{"formula": "α-Al2O3", "case": "C_O-N_O, charge +1, spin 1, about C1 symmetry, nucleus: Al with 5 O at 1.84 to 2.00 Å and 1 C at 2.14 Å, 2.14 Å from the atom with the most spin", "xc": "PBEsol on HSE06 geometries", "remark": "the ground state is unsure", "net spin on the atom (in its Voronoi cell) [electrons]": 0.077}
{"formula": "amorphous In-Ga-Zn-O (In:Ga:Zn = 2:1:1)", "case": "In atom (bonded to 5 O and 1 H; to 5 O without the defect; 2.14 Å from the defect) at interstitial H (charge -1; as H on metal; nearest metals Ga at 1.6 Å, In at 2.1 Å, Ga at 2.9 Å, Ga at 3.3 Å and Ga at 3.7 Å)", "xc": "HSE06 on r2SCAN geometries", "remark": "such values missed their lab check, which had only other elements; a learned potential made the glass; usually not the lowest form at this charge; includes a lasting rearrangement of the glass", "quadrupole coupling C_Q of ¹¹⁵In [MHz]": -198}
{"formula": "hawleyite (CdS)", "case": "Cl_i defect, in the growth that favours it most, with chemical potentials relative to the elements of -1.26 eV for Cl", "xc": "r2SCAN with HSE06 band edges", "remark": "a lower state may be missing; not checked against measurements", "formation energy with Fermi level at valence band top (charge +1) [eV]": 1.20, "formation energy with Fermi level at valence band top (charge 0) [eV]": 2.65, "formation energy with Fermi level at valence band top (charge -1) [eV]": 3.80, "formation energy with Fermi level in mid gap [eV]": 2.25}
{"formula": "reaction MoCl5* + SiH3* → MoCl4* + SiH3Cl* on Si-terminated hexagonal MoSi2(10-11)", "xc": "RPBE//rev-vdW-DF2", "remark": "the surface itself rearranges; close to its periodic image, so may depend on the cell's size; only an estimate, as no saddle converged", "activation barrier from the separately adsorbed reactants [eV]": 1.29}